Simulation summary

Sc4O4SeS (P2/m)
functional: r2SCAN+rVV10
heat of formation: -3.3 eV/atom

Cd in a 700 nm thick Ga21In15N36 layer doped to 1 × 10¹⁷ cm⁻³
functional: VASP (PBE)
energy level above the valence-band maximum (VBM): 0.1519 eV
log10 of the nonradiative SRH lifetime: -3.59 s
PV efficiency: 19.5 %

CaLu2O4 (Fd-3m), ion: Ca, by: vacancy, directions: 3
functional: r2SCAN (on a learned potential's structures, which DFT didn't relax again where its forces were small, with any size correction from that potential's own relaxations)
3D Ca vacancy migration barrier: 0.42 eV

cubic ZrO2 (Fm-3m), (111) surface
functional: r2SCAN+rVV10
valence band maximum below the vacuum level: 7.2 eV

BaRh2B2 (I4/mmm), (001) face, another cut
functional: DFT (PBE)
specific surface energy: 1.0 J/m²

inverse perovskite La3InO
functional: r2SCAN meta-GGA
ρ: 6.92 g/cm3
signed distance to the hull of all other phases (positive above): -61 meV atom⁻¹
cohesive energy per atom: 5.00 eV/atom
density of states at the Fermi level: 0.53 per eV per atom

Mg3BeAl8O16 (P63mc)
functional: r2SCAN meta-GGA
ρ: 3.59 g/cm3
signed distance to the hull of all other phases (positive above): -4 meV atom⁻¹
cohesive energy per atom: 6.22 eV/atom
lab value: density = 3.61 g/cm³ (taaffeite, specific gravity)

TbNiZn (Cmcm)
functional: r2SCAN meta-GGA
heat of formation: -0.4 eV/atom

InOBr (Pmmn)
functional: HSE06 hybrid DFT
calculated smallest direct gap: 3.51 eV

BAs, doped with 10^19.6 cm⁻³ Be, grown at 900 °C with anion share 0.35 and 10^0 bar of hydrogen
functional: VASP (PBEsol with hybrid band edges)
base-10 logarithm of the hole concentration per cm³: 19.60
log₁₀(solubility/cm⁻³): 19.22
solute supersaturation Δμ: 0.182 eV

Zn2ScO2N (Cmcm)
functional: HSE06+D3
heat of formation: -1.7 eV/atom

LaBi2O4Br (P4/mmm)
functional: HSE06 hybrid DFT
calculated bandgap energy: 2.0 eV

GaSb–AlSb alloy (40% AlSb) doped with Ge to 10^19.5 cm⁻³, grown at 450 °C, anion share 0.5 and a hydrogen partial pressure of 10^−3 bar, with a post-growth anneal at 350 °C
functional: VASP (PBEsol with hybrid band edges)
base-10 logarithm of the hole concentration per cm³: 19.09
E_A − E_V: 0.0187 eV
log₁₀(solubility/cm⁻³): 19.42
solute supersaturation Δμ: 0.0139 eV

RaSrNi2Si2 (Pmc21)
functional: r2SCAN meta-GGA
heat of formation: -0.5 eV/atom

RhPtGe (Pnma), (201) face
functional: r2SCAN meta-GGA
specific surface energy: 1.6 J/m²

NaZnAsO4 (P6_3)
functional: r2SCAN+rVV10
total magnetic moment per atom: 0.0 μB/atom

ZrIr3B2 (P6/mmm)
functional: r2SCAN meta-GGA
cell volume per atom: 13 Å^3/atom

ScGa(PO4)2 (I-4m2)
functional: HSE06 hybrid DFT
calculated bandgap energy: 5.2 eV

Li2PtAl (F-43m), (110) surface
functional: r2SCAN meta-GGA
specific surface energy: 1.1 J/m²

Ba2P2S6 (P2_1/c), H_i
functional: r2SCAN+rVV10, against HSE06's band edges
depth of the defect's deepest level from the nearer band edge: 2.03 eV
position of the defect's donor level below E_CBM: 2.03 eV
H_i acceptor level above the VBM: 2.26 eV

SrBNCl2 (P-3m1)
functional: GW (G₀W₀@r2SCAN)
calculated bandgap energy: 6.0 eV

HF with trifluoroacetic acid, 260 °C, 20000 Pa
functional: PySCF (B3LYP, small basis)
remark: the pressure is the additive's, beside 1,000 Pa of HF
helper TS energy on nitride: -0.44 eV
fractional contribution of the additive to the nitride etch rate: 0.91
energy of the helper-assisted saddle point on oxide: 0.10 eV
decimal logarithm of the rate of nitride etching in nm per minute: -1.05
log₁₀(selectivity for nitride): 2.77

NaYNH (P4/mmm)
functional: HSE06 hybrid DFT
calculated bandgap energy: 2.0 eV

YPt5Al2 (I4/mmm)
functional: r2SCAN meta-GGA
ρ: 14.70 g/cm3
signed distance to the hull of all other phases (positive above): -43 meV atom⁻¹
cohesive energy per atom: 6.10 eV/atom
density of states at the Fermi level: 0.20 per eV per atom